In the lab, ZnSiO3 (amorphous) shows a refractive index of 1.65 (at 589 nm).
Task: estimate the r2SCAN+D3(BJ) result for ZnSiO₃ in Ibam.
Answer: average ε_∞ 2.567 and orientationally averaged refractive index in the long-wavelength limit 1.602

Q: What does PET-OMAD-S (machine-learned potential) give for InPdLi₂ in F4̄3m?
A: The mean atomic volume is 15.7 Å³ per atom.